Computed values

Formula	Method	Result
gaseous Re(CO)4	PBE0-D3(BJ)	shortest Re–C bond distance between the central atom and a ligand 1.887 Å; r_max(Re–C), central atom to ligand 1.987 Å; IAO partial charge of the central Re atom 0.41 e; QTAIM charge on the central Re 1.09 e
gaseous ReCp(CO)2(SMe2)	PBE0-D3(BJ)	shortest Re–C bond distance between the central atom and a ligand 1.890 Å; r_max(Re–C), central atom to ligand 2.309 Å; coordination bond length Re-S, central atom to ligand 2.356 Å; IAO partial charge of the central Re atom 0.45 e; QTAIM charge on the central Re 1.10 e
gaseous ReEt(CO)5	PBE0-D3(BJ)	shortest Re–C bond distance between the central atom and a ligand 1.962 Å; r_max(Re–C), central atom to ligand 2.292 Å; IAO partial charge of the central Re atom 0.48 e; QTAIM charge on the central Re 1.33 e
gaseous ReCp(CO)2(PEt3)	PBE0-D3(BJ)	shortest Re–C bond distance between the central atom and a ligand 1.887 Å; r_max(Re–C), central atom to ligand 2.310 Å; coordination bond length Re-P, central atom to ligand 2.323 Å; IAO partial charge of the central Re atom 0.40 e; QTAIM charge on the central Re 1.01 e